r2SCAN run on BaMoFeP₂ [I4̄m2], (100) face, slab thickness = 3.9 Å finished: electron work function = 4.07 eV
r2SCAN run on MgCuAgTiS₄ [I4̄] finished: directionally averaged hole effective mass (harmonic mean) = 1.347 m_0, arithmetic mean of the Voigt and Reuss shear moduli = 17.40 GPa, Young's modulus (Voigt–Reuss–Hill average) = 48.16 GPa, elastic modulus C11 = 86.01 GPa, elastic modulus C12 = 59.07 GPa, elastic modulus C13 = 62.51 GPa
HISS+SOC run on HfPtGe [Pnma], (001) face, slab thickness = 15.3 Å finished: electron work function = 4.32 eV
PBEsol run on SrMg₆Zn₄ [P6̄m2], neutral Va_{Mg} (11-fold site), relative to the pure elements, supercell of 33 atoms finished: formation enthalpy = 1.31 eV
HSE06+D3 run on ZrSSe [P2/m], nanosheet, 3-layer finished: cleavage energy = 0.26 J/m2
r2SCAN run on CaMg₂Cu₂ [I4/mmm], (100) face, slab thickness = 6.2 Å finished: surface formation energy = 0.88 J/m2
r2SCAN run on BaCo2Ga5 [Immm], (010) surface, 13.7 Å film finished: electronic DOS in a window of about ±0.2 eV centered on the Fermi energy = 0.505 states/eV per atom
r2SCAN run on LiBa₅Nb₄O₁₅ [R3̄m], neutral Va_{O} (site 2 of 3), 25 atoms per supercell finished: mean outward NN displacement Δr around the defect = 0.168 angstrom, largest displacement of a host atom = 0.273 angstrom